Simulation summary

According to DFT-r2SCAN, the Ge_Si defect in anticotunnite dimagnesium silicide (1 of 16 replaced) has an energy of substitution of -0.43 eV.
At the PET-OMAD-S (machine-learned potential) level, the Sn_Ge defect in wurtzite-stannite Cu2HgGeS4 (1 of 4 replaced) shows an energy of substitution of 0.11 eV.
According to GAM, Sb substituting for Cu in Cu3N (Pm-3m) (1 in 24) (remark: doubtful) has an energy of substitution of 1.02 eV.
At the DFT-PBEsol level, the La_Y defect in Y4ScSe4 (I4/m) (1 of 16 replaced) shows an energy of substitution of -0.07 eV.
According to DFT-HSE06, the H_O defect (site 1 of 4) in Sr3Sn2O7 (Cmcm) (1 of 28 replaced) (remark: doubtful: it includes the strain energy of another functional's geometry) has an energy of substitution of 4.83 eV.
According to DFT-PBEsol, Si substituting for Ga in Nb2GaC MAX phase (P63/mmc) (1 in 8) has an energy of substitution of -0.06 eV.
At the DFT-PBEsol level, the B_N defect (site 1 of 5) in Ti2Nb4CN5 (P1) (1 of 15 replaced) shows an energy of substitution of 1.79 eV.
At the r2SCAN+rVV10 level, the Be_Si defect in cubic monocalcium silicate perovskite (1 of 7 replaced) shows an energy of substitution of 4.98 eV.
At the r2SCAN+rVV10 level, the Ga_Sn defect in SnPtSe4 (P-3m1) (1 of 4 replaced) shows an energy of substitution of 0.10 eV.
According to PET-MAD-S 1.6 (machine-learned potential), Ge substituting for Sb (site 2 of 2) in GaAl3P2Sb2 (Cm) (1 in 12) has an energy of substitution of 0.69 eV.
According to r2SCAN+SOC, K substituting for Ba in BaCaCdAs2 (Cmc21) (1 in 6) (remark: doubtful: it includes the strain energy of another functional's geometry) has an energy of substitution of 2.07 eV.
According to DFT-r2SCAN, the Au_Ni defect (6-fold site) in CaNi5In (C2/m) (1 of 30 replaced) has an energy of substitution of -0.29 eV.
At the DFT-PBEsol level, As substituting for N (site 2 of 8) in Zn3In2Ge3N8 (Pm) (1 in 16) shows an energy of substitution of 1.64 eV.
At the DFT-PBEsol level, the Mo_Cr defect in CaCrNiAs2 (I-4m2) (1 of 5 replaced) shows an energy of substitution of 0.25 eV.
According to DFT-PBEsol, Ga substituting for Al (next to 3 Al and 5 Au) in Sr2Au5Al5 (Pmmm) (1 in 10) has an energy of substitution of 0.19 eV.
At the DFT-r2SCAN level, the O_N defect in ordered Sr2NBr0.5I0.5 (R-3m) (1 of 8 replaced) shows an energy of substitution of -2.69 eV.
According to DFT-PBEsol, Si substituting for C in W2Cr2CN3 (P-6m2) (1 in 4) has an energy of substitution of 1.34 eV.
At the PET-MAD-S 1.6 (machine-learned potential) level, the I_Cl defect (site 5 of 6) in FrBrCl3 (P1) (1 of 18 replaced) shows an energy of substitution of 0.56 eV.
At the PET-OMat-S (machine-learned potential) level, the Ge_As defect (8-fold site) in Ca6As3O2 (Fmmm) (1 of 9 replaced) shows an energy of substitution of 2.04 eV.
According to DFT-r2SCAN, the Nb_Zr defect (site 1 of 2) in ordered Ba0.25Sr0.75ZrO3 (Pm) (1 of 8 replaced) has an energy of substitution of 3.01 eV.
According to HSE06+D3(BJ), the Al_Pt defect (site 3 of 4) in SnPt4S7Se3 (P3m1) (1 of 12 replaced) (remark: doubtful: it includes the strain energy of another functional's geometry) has an energy of substitution of -1.29 eV.
According to DFT-r2SCAN, Bi substituting for Te (site 2 of 3) in Mg3Cd2ZnTe6 (P-4m2) (1 in 24) (remark: doubtful) has an energy of substitution of 2.37 eV.
According to r2SCAN+rVV10, the P_N defect in CrMo2CN2 (P-6m2) (1 of 8 replaced) (remark: doubtful: the cells may be in different spin or electronic states, so their differences needn't come from the stated change) has an energy of substitution of 0.89 eV.
According to PET-OMat-S (machine-learned potential), the Si_Ru defect in modified-fluorite ruthenia (1 of 8 replaced) has an energy of substitution of -3.02 eV.
According to r2SCAN+D3(BJ), the Sb_Te defect (next to 1 Hg and 3 Zn) in ordered Hg0.5Zn0.5S0.5Te0.5 (P2) (1 of 6 replaced) has an energy of substitution of 1.41 eV.
At the DFT-PBEsol level, the Sn_Bi defect in LaBiAl2O6 (R32) (1 of 4 replaced) shows an energy of substitution of 0.79 eV.
According to DFT-PBEsol, the C_O defect in reidite (zirconium(IV) silicate) (1 of 16 replaced) has an energy of substitution of 8.68 eV.
At the PET-OMat-S (machine-learned potential) level, the Sc_Hf defect in hafnium germanate (HfGeO4) (P4/nbm) (1 of 8 replaced) shows an energy of substitution of 2.05 eV.
At the DFT-r2SCAN level, the As_N defect (site 8 of 8) in ordered In0.5Ga0.5N (Cm) (1 of 16 replaced) shows an energy of substitution of 1.86 eV.
At the r2SCAN+D3(BJ) level, Ag substituting for W in SrWO4 (C2/c) (1 in 4) (remark: doubtful: it includes the strain energy of another functional's geometry) shows an energy of substitution of 14.59 eV.
According to DFT-HSE06, the Zr_Sc defect in LaScAl4 (F-43m) (1 of 4 replaced) (remark: doubtful: it includes the strain energy of another functional's geometry) has an energy of substitution of -0.03 eV.
At the r2SCAN+rVV10 level, the Ni_Cu defect in YCuW2O8 (P2/c) (1 of 4 replaced) shows an energy of substitution of 0.24 eV.